DFT results

1. β-Ga2O3 (space group C2/m): PBE0 K0 183 GPa [observed: bulk modulus = 202 GPa (β)]
2. cesium arsenide (Cs3As) (space group P63cm): r²SCAN-L computed lowest direct bandgap 0.21 eV